The reaction O-H* + RuCpEt(CO)2 → O-Ru(C5H5)(CO)2* + C2H6 (RuCpEt(CO)2 = dicarbonyl(cyclopentadienyl)(ethyl)ruthenium) at a full inhibitor layer of (dimethylamino)trimethylsilane (bound by SiMe3(NMe2) + H* → SiC3H9* + C2H7N; 2.8 per nm²), less one molecule per cell, on non-crystalline SiO2 with 4.1 surface OH groups per square nanometer (1.45 nm² cell) was studied in r2SCAN+rVV10 (remark: a spectator ligand has slipped on or left its metal; one patch of a glass that a learned potential made; the slab has a lower form), where its net Bader charge of the reacting O atom at the TS equals -1.45 e, its net Bader charge of the reacting H atom at the TS equals 0.49 e, its net Bader charge of the reacting Ru atom at the TS equals 1.00 e and its net Bader charge of the reacting C atom at the TS equals -0.39 e.